Calculated properties

Task: estimate the r2SCAN+rVV10 result for the band of the O-H stretch of weakly hydrogen-bonded OH bonded to Si (the higher in wavenumber of 2 such; 2 modes per cell) at the reacting site after the step O-MoOCl3* + H → O-MoOCl2* + HCl (earlier: MoOCl4 binds at O-H and loses Cl as HCl) on alpha-cristobalite SiO₂ (101) surface carrying 4.9 × 10¹⁴ single silanols/cm² (in-plane cell area of 1.6 nm²) (remark: such values missed their lab check in r2SCAN+rVV10; the product may have lower forms; rough for a hydrogen-bonded group).
Answer: Morse-estimated fundamental ν01 3563 cm-1

Q: What does r2SCAN+rVV10 give for the band of the symmetric N-H stretch of weakly hydrogen-bonded NH2 bonded to Si (7 modes per cell) at the reacting site before the step N-H* + HfI4 → N-HfI3* + HI on β-Si3N4(0001) with 6.0 NH2 and 6.0 NH per nm² (1.5 nm² cell) (remark: such values missed their lab check in r2SCAN+rVV10; rough for a hydrogen-bonded group)?
A: The Morse-estimated fundamental ν01 is 3340 cm-1.

Q: What does r2SCAN+rVV10 give for the band of the O-H stretch of hydrogen-bonded OH bonded to two Al and Ru (the lower in wavenumber of 2 such; one mode per cell) at the reacting site after the step O-H* + Ru(EtCp)2 → O-Ru(EtCp)* + EtCpH on hydroxylated α-Al2O3(0001), with 15.3 bridging OH per nm² (1.4 nm² cell) (remark: such values missed their lab check in r2SCAN+rVV10; the product may have lower forms; rough for a hydrogen-bonded group)?
A: The Morse-estimated fundamental ν01 is 3292 cm-1.